| compound | space group | method | bulk modulus [GPa] |
|---|---|---|---|
| Pr2BiN | No. 129 | DFT-r2SCAN | 64 |
| Ba4SrZr5O15 | No. 166 | DFT-r2SCAN | 164 |
| BaPt2In3 | P6/mmm | DFT-r2SCAN | 79 |
| La2ZnPtO6 | No. 14 | DFT-r2SCAN | 165 |
| C4P2F12 | No. 14 | r2SCAN+rVV10 | 12 |
| Bi2SbSe | No. 166 | r2SCAN+rVV10 | 61 |
| BaPtSn3 | No. 107 | r2SCAN+rVV10 | 72 |
| Sc3Si5 | P-62m | DFT-r2SCAN | 102 |
| Cu2SnTeS2 | No. 44 | DFT-r2SCAN | 64 |
| SrZnNi(PO4)2 | P-1 | r2SCAN+U | 92 |
| pyrochlore Mn2Sc2O7 | - | DFT-r2SCAN | 230 |
| BaCuS3 | No. 14 | DFT-r2SCAN | 43 |
| NbCoB2 | No. 62 | DFT-r2SCAN | 277 |
| Hg2SnSiP4 | No. 82 | r2SCAN+rVV10 | 77 |
| Zr2V3Si4 | No. 14 | DFT-r2SCAN | 176 |
| Gd12Ta3SbO28 | No. 12 | DFT-r2SCAN | 139 |
| PdRh2Te6 | No. 12 | DFT-r2SCAN | 76 |
| Sr2SnSe4 | No. 40 | r2SCAN+rVV10 | 32 |
| LiAcBi | No. 187 | r2SCAN+rVV10 | 47 |
| Mg3MnO4 | No. 166 | r2SCAN+U | 164 |
| Sc31CrAg32 | No. 229 | DFT-r2SCAN | 89 |
| Cs3Bi7Se12 | No. 8 | r2SCAN+rVV10 | 32 |
| MnAu2 | No. 139 | DFT-r2SCAN | 130 |
| SrCa2Pt | No. 63 | r2SCAN+rVV10 | 27 |
| K2CrO3 | No. 15 | DFT-r2SCAN | 61 |
| Mg15Sn | No. 187 | DFT-r2SCAN | 41 |
| Sr2(O2)F2 | No. 12 | r2SCAN+rVV10 | 80 |
| C8O4Se2 | No. 58 | r2SCAN+rVV10 | 16 |
| Ti2Zn3Al3 | No. 47 | r2SCAN+rVV10 | 118 |
| Ta11Pt4 | P42/mnm | DFT-r2SCAN | 243 |
| Ti5Co6Al | No. 71 | DFT-r2SCAN | 166 |
| Mg5Au2Cd4 | No. 55 | DFT-r2SCAN | 60 |